crystal, space group, system, theory, remark, result
4H-SiC, P63mc, "Si on C's site next to Si on C's site, 4H polytype, charge +2, on the C site with 4 Si at 1.88 to 1.90 Å, atom: Si with 3 C at 1.84 to 1.88 Å and 1 Si at 2.34 Å, bonded to the defect's own Si", r²SCAN ΔSCF, such values missed their lab check; the frozen core may make Si's shifts 10 to 20% too large, "Si 2p BE shift referenced to the same crystallographic site in the pristine host 0.72 eV; Si 2p core-level shift with respect to the site-averaged pristine bulk value 0.70 eV; initial-state component of the silicon 2p XPS chemical shift, referenced to the same crystallographic site in the defect-free host 1.02 eV; final-state contribution to the Si 2p core-level shift relative to the same site in the perfect crystal -0.30 eV"
nitrided SiO₂ on the (0001) and (000-1) faces of 4H-SiC, -, Si atom (bonded to 3 O at 1.63 to 1.64 Å and 1 Si at 2.56 Å; 1.4 Å from the defect's centre; 4.1 Å into the amorphous SiO2 from the interface at the C face (000-1) of 4H-SiC) at an O vacancy (charge 0; 5.4 Å into the amorphous SiO2 from the interface at the C face (000-1) of 4H-SiC) in a stack, r²SCAN ΔSCF on HSE06 geometries, atoms' shifts narrowly missed their lab check; one small model of the interface; the frozen core made Si's shifts 12% too large in test molecules, "EB(Si 2p, with defect) − EB(Si 2p, same atom without defect) -0.61 eV"
SiO2 on Si(001), -, "Si atom (bonded to 1 F at 1.59 Å, 1 O at 1.64 Å and 2 Si at 2.33 to 2.37 Å; bonded to the added F; 0.8 Å into the Si from the interface) at a regular Si-Si bond with added 2 F (charge 0; 1.1 Å into the amorphous SiO2 from the interface) in a stack", PBEsol ΔSCF on HSE06 geometries, atoms' shifts narrowly missed their lab check; one small model of the interface; atoms move off their sites; the frozen core made Si's shifts 12% too large in test molecules, "EB(Si 2p, with defect) − EB(Si 2p, same atom without defect) 0.89 eV; contribution of initial-state effects to the silicon 2p XPS shift compared with the same atom without the defect 0.61 eV; final-state relaxation contribution to the Si 2p BE shift vs. the same atom with no defect 0.28 eV"
SiO₂/Si₀.₇₅Ge₀.₂₅(001) stack with the Si₀.₇₅Ge₀.₂₅ coherently strained to silicon, -, Si atom (bonded to 4 Si at 2.37 to 2.61 Å; 2.1 Å from the defect's centre; 6.6 Å into the Si0.75Ge0.25 from the interface) at a Ge vacancy (charge -2; 7.7 Å into the Si0.75Ge0.25 from the interface) in a stack, PBEsol ΔSCF on HSE06 geometries, atoms' shifts narrowly missed their lab check; one small model of the interface; the alloy is an ordered stand-in; the frozen core made Si's shifts 12% too large in test molecules, Si 2p core-level shift relative to the mean binding energy inside defect-free Si₀.₇₅Ge₀.₂₅ -0.81 eV; initial-state contribution to the Si 2p core-level shift relative to the mean line position inside defect-free Si₀.₇₅Ge₀.₂₅ -0.68 eV; core-hole screening term in the silicon 2p photoemission shift from the mean line inside the Si₀.₇₅Ge₀.₂₅ before the defect is introduced -0.13 eV
diamond cubic Si, Fd-3m, "Pt on Si's site next to Sb on Si's site, charge -1, atom: Si with 1 Pt at 2.31 Å and 3 Si at 2.32 to 2.33 Å, 2.3 Å from the defect", HSE06 ΔSCF on r²SCAN geometries, such values missed their lab check; the ground state's spin is unsure; one k-point can split like atoms by about 0.3 eV; the frozen core may make Si's shifts 10 to 20% too large, Si 2p core-level binding energy shift from the defect-free crystal -1.07 eV